Calculated properties

[revTPSS] HfNb7C2N6 in Pmm2, at 10 GPa: volume = 11 Å³/atom
[HSE06@PBE] KNaTaNbO6 in Pmmm, -2.4% biaxial strain in the (100) plane: calculated smallest direct gap = 3.866 eV
[EAM (force field)] TaTiWMo in Pmmn, No. 59, -3% uniaxial strain along [100]: strain energy = 9.813 meV atom⁻¹, axial stress under uniaxial loading (tensile positive) = -6.189 GPa
[PET-MAD-S 1.6 (machine-learned potential)] HgZnS2 in P3m1, No. 156: volume = 23 Å³/atom
[PBE+D3(BJ)] 3R-indium monoselenide, -3% uniaxial strain along [0001], other dimensions held: strain energy = 3.363 meV atom⁻¹, axial stress under uniaxial loading (tensile positive) = -1.321 GPa
[r²SCAN] InAlO3 in P6_3/mmc, No. 194, -1% biaxial strain in the (10-10) plane: strain energy = 2.237 meV atom⁻¹, mean in-plane stress (negative in compression) = -3.325 GPa
[r²SCAN] L21 MnCu2Al: DOS near EF (about ±0.2 eV) = 0.310 states/eV per atom, Fermi velocity averaged over the Fermi surface = 8.451 10⁵ m/s, electron spin polarization in an energy window around EF = -9.08 %, maximum local spin moment = 3.733 μ_B; vs measured: ordered moment 4 μB (Heusler, for Mn)
[PBE+U] RbGd2Ag3Te5 in Cmcm: E_f = -1.1 eV atom⁻¹
[mBJ] magnesium iodide in R-3m, No. 166, -0.8% biaxial strain in the (0001) plane: calculated Eg = 4.2 eV
[PBEsol] GaSbS3, sheet: calculated Eg = 0.8 eV
[LDA] Cs2GeBrI5 in I4mm, No. 107: Hill-averaged shear modulus GH = 7.35 GPa, E_VRH = 19.40 GPa, elastic stiffness c11 = 30.98 GPa, elastic stiffness c12 = 9.14 GPa, elastic stiffness c13 = 14.49 GPa, elastic stiffness c33 = 23.84 GPa
[PBEsol] InAlSb2 in P3m1, -1.5% biaxial strain in the (0001) plane, other dimensions held: mean nearest-neighbour distance = 2.682 Å, smallest first-neighbour distance of aluminum = 2.636 Å, longest Al bond length in the first coordination shell = 2.677 Å
[MACE-MPA-0 (machine-learned potential)] TaZrC in P3m1: volume = 15 Å³/atom
[LDA] NaCuHBr2 in Pmmm, No. 47, at 5 GPa: volume = 16 Å³/atom
[rev-vdW-DF2] WMo3Te8 in Imm2, No. 44, +1% uniaxial strain along [100], other dimensions held: hole conductivity effective mass (directional harmonic mean) = 1.439 mₑ, strain energy = 0.906 meV atom⁻¹, axial stress under uniaxial loading (tensile positive) = 1.219 GPa
[PBEsol+D3(BJ)] AlGaN2 in P-6m2, No. 187: volume = 14 Å³/atom